Within B3LYP-D4/C-PCM, the second transition state in the aqueous oxidation of the Si-Si bond of Si(GeH3)(SiH3)(OH)-SiH3 (a cluster model of SiGe) by HO2⁻ (3 further explicit waters, etchant at 1 mol/L, multistep oxidation; at this point: Si-O forms, Si-Si breaks, O-O breaks and H transfer) is found to have a silicon–silicon separation along the bond to the leaving group of 2.497 Å and an imag. freq. (abs. value) of 366 1/cm. Within B3LYP-D4/C-PCM, the first transition state in the aqueous cleavage of the Si-Si bond of SiH2-Si on an edge of a ten-atom cage cut from silicon and capped with H, as on a (100) face (a cluster model of silicon) by OH⁻ (3 further explicit waters, etchant at 1 mol/L, associative path; at this point: Si-O forms) is found to have a silicon–silicon separation along the bond to the leaving group of 2.340 Å, an imag. freq. (abs. value) of 120 1/cm, a Si-O distance (forming bond) of 2.359 Å and an angle between the forming bond and the leaving-group bond of 87 °. the third transition state in the aqueous cleavage of the Si-Si bond of SiH2(OH)-SiH3 (a cluster model of silicon) by HF2⁻ (3 further explicit waters, etchant at 1 mol/L, associative path; at this point: H transfer) was studied in B3LYP-D4/C-PCM, where its silicon–silicon separation along the bond to the leaving group equals 4.050 Å and its imag. freq. (abs. value) equals 202 1/cm. Within B3LYP-D4/C-PCM, the first intermediate in the aqueous cleavage of the Si-Si bond of SiH2(OH)-SiH2SiH3 (a cluster model of silicon) by HF (3 further explicit waters, etchant at 1 mol/L, associative path; at this point: adduct) is found to have a silicon–silicon separation along the bond to the leaving group of 2.359 Å, a length of the new Si-F bond of 1.819 Å and a bond angle between the newly attached and departing groups of 89 °.